Relaxed structures from a DFT study of the reaction Cu* + NbCl5(g) → [1 Nb in Cu's place, with 4 Cl adsorbed]* + CuCl(g) at a top Cu atom (originally bonded to 1 O) on bare Cu2O(111)

They can include metastable forms and reference structures, such as a clean host or a free molecule. Learned potentials proposed many of the starting structures, and made any amorphous part.

A slab (Cl4Cu63NbO32), relaxed in r2SCAN+rVV10 with the first 48 atoms held:
100
Lattice="11.9648 0 0 -5.9824 10.3618 0 0 0 27.5" pbc="T T F"
O 3.5 1.739 6
O 9.482 1.739 6
O 0.509 6.92 6
O 6.491 6.92 6
Cu -1.04 2.603 6.627
Cu 4.942 2.603 6.627
Cu -4.031 7.784 6.627
Cu 1.951 7.784 6.627
Cu 3.378 0.077 6.687
Cu 9.361 0.077 6.687
Cu 2.124 2.662 6.716
Cu 8.107 2.662 6.716
Cu 0.387 5.258 6.687
Cu 6.369 5.258 6.687
Cu -0.867 7.843 6.716
Cu 5.116 7.843 6.716
O 0.505 3.472 7.111
O 6.487 3.472 7.111
O -2.486 8.653 7.111
O 3.496 8.653 7.111
Cu -2.011 4.684 7.224
Cu 3.971 4.684 7.224
Cu -5.002 9.865 7.224
Cu 0.98 9.865 7.224
O -0.15 0.395 8.472
O 5.833 0.395 8.472
O -3.141 5.576 8.472
O 2.841 5.576 8.472
Cu 0.05 3.676 8.914
Cu 6.032 3.676 8.914
Cu -2.941 8.857 8.914
Cu 3.041 8.857 8.914
Cu 1.334 1.229 9.211
Cu 4.325 1.218 9.158
Cu 7.316 1.229 9.211
Cu 10.307 1.218 9.158
Cu -1.658 6.41 9.211
Cu 1.334 6.399 9.158
Cu 4.325 6.41 9.211
Cu 7.316 6.399 9.158
Cu 2.772 3.872 9.252
Cu 8.754 3.872 9.252
Cu -0.219 9.053 9.252
Cu 5.763 9.053 9.252
O 2.842 2.11 9.836
O 8.824 2.11 9.836
O -0.149 7.291 9.836
O 5.833 7.291 9.836
O 5.609 3.829 10.733
O -0.129 3.921 10.73
O -3.28 8.99 10.721
O 2.753 9.005 10.723
Cu -1.681 4.714 11.339
Cu -0.147 2.203 11.42
Cu 7.116 4.667 11.398
Cu -3.309 7.264 11.412
Cu 2.78 7.278 11.358
Cu -4.748 9.891 11.366
Cu -1.801 9.875 11.377
Cu 4.26 9.863 11.385
Cu 5.723 2.15 11.516
Cu 1.352 4.763 11.488
Cu 4.195 4.799 11.46
Cu 1.244 9.792 11.465
Cu 8.546 1.787 11.643
Cu -0.481 7.32 11.65
Cu 2.721 2.3 11.679
Cu 5.946 7.091 11.691
O 8.712 5.477 11.913
O 5.706 0.349 11.99
O -0.237 0.446 11.972
O 2.763 5.681 12.27
Cu 4.661 8.102 13.399
O 8.405 1.459 13.456
O 2.643 2.398 13.509
O -0.717 7.419 13.487
Cu 7.043 8.04 13.536
Cu 9.842 2.612 13.637
Cu 1.006 8.099 13.576
Cu 2.42 0.603 13.747
Cu 0.967 3.178 13.693
Cu 8.276 5.117 13.674
Cu -0.749 5.569 13.672
Cu 5.856 5.915 13.717
Cu 11.374 0.144 13.767
Cu 5.535 0.642 13.793
Cu 7.009 2.822 13.768
O -0.768 3.763 13.802
Cu -2.239 8.394 13.751
Cu 2.791 9.968 13.834
O 2.799 7.979 14.007
O 4.374 4.767 14.241
O -3.734 9.252 14.233
Cu 4.502 2.881 14.329
Nb 2.984 5.996 14.496
O 1.475 5.093 14.661
Cl 7.309 4.477 15.434
Cl 4.522 10.261 15.656
Cl 5.163 1.278 15.757
Cl 3.524 6.567 16.684

A slab (Cl4Cu63NbO32), relaxed in r2SCAN+rVV10 with the first 48 atoms held:
100
Lattice="11.9648 0 0 -5.9824 10.3618 0 0 0 27.5" pbc="T T F"
O 3.5 1.739 6
O 9.482 1.739 6
O 0.509 6.92 6
O 6.491 6.92 6
Cu -1.04 2.603 6.627
Cu 4.942 2.603 6.627
Cu -4.031 7.784 6.627
Cu 1.951 7.784 6.627
Cu 3.378 0.077 6.687
Cu 9.361 0.077 6.687
Cu 2.124 2.662 6.716
Cu 8.107 2.662 6.716
Cu 0.387 5.258 6.687
Cu 6.369 5.258 6.687
Cu -0.867 7.843 6.716
Cu 5.116 7.843 6.716
O 0.505 3.472 7.111
O 6.487 3.472 7.111
O -2.486 8.653 7.111
O 3.496 8.653 7.111
Cu -2.011 4.684 7.224
Cu 3.971 4.684 7.224
Cu -5.002 9.865 7.224
Cu 0.98 9.865 7.224
O -0.15 0.395 8.472
O 5.833 0.395 8.472
O -3.141 5.576 8.472
O 2.841 5.576 8.472
Cu 0.05 3.676 8.914
Cu 6.032 3.676 8.914
Cu -2.941 8.857 8.914
Cu 3.041 8.857 8.914
Cu 1.334 1.229 9.211
Cu 4.325 1.218 9.158
Cu 7.316 1.229 9.211
Cu 10.307 1.218 9.158
Cu -1.658 6.41 9.211
Cu 1.334 6.399 9.158
Cu 4.325 6.41 9.211
Cu 7.316 6.399 9.158
Cu 2.772 3.872 9.252
Cu 8.754 3.872 9.252
Cu -0.219 9.053 9.252
Cu 5.763 9.053 9.252
O 2.842 2.11 9.836
O 8.824 2.11 9.836
O -0.149 7.291 9.836
O 5.833 7.291 9.836
O 5.609 3.821 10.733
O -0.133 3.922 10.734
O -3.286 8.993 10.72
O 2.766 9.003 10.726
Cu -1.685 4.722 11.333
Cu -0.146 2.213 11.442
Cu 7.115 4.662 11.395
Cu -3.313 7.267 11.409
Cu 2.793 7.277 11.361
Cu -4.745 9.9 11.373
Cu -1.799 9.867 11.375
Cu 4.269 9.862 11.397
Cu 5.727 2.14 11.515
Cu 1.347 4.769 11.485
Cu 4.198 4.796 11.455
Cu 1.252 9.781 11.467
Cu 8.549 1.778 11.641
Cu -0.483 7.31 11.649
Cu 2.723 2.289 11.68
Cu 5.936 7.101 11.691
O 8.706 5.48 11.91
O 5.711 0.337 11.985
O -0.233 0.457 11.986
O 2.766 5.675 12.265
Cu 4.663 8.098 13.415
O 8.416 1.44 13.453
O 2.633 2.392 13.51
O -0.714 7.399 13.487
Cu 7.047 8.035 13.537
Cu 9.852 2.593 13.639
Cu 1.012 8.075 13.575
Cu 0.963 3.189 13.701
Cu 8.273 5.118 13.669
Cu -0.758 5.551 13.681
Cu 5.86 5.915 13.712
Cu 11.38 0.14 13.778
Cu 2.421 0.595 13.751
Cu 5.543 0.628 13.787
Cu 7.026 2.814 13.76
Cu -2.231 8.38 13.751
Cu 2.793 9.946 13.838
O -0.776 3.751 13.876
O 2.801 7.956 14.021
O 4.388 4.754 14.233
O -3.723 9.24 14.234
Cu 4.514 2.864 14.299
Nb 2.994 5.971 14.495
O 1.496 5.038 14.639
Cl 7.321 4.465 15.431
Cl 5.175 1.273 15.749
Cl 4.539 10.225 15.667
Cl 3.509 6.522 16.693
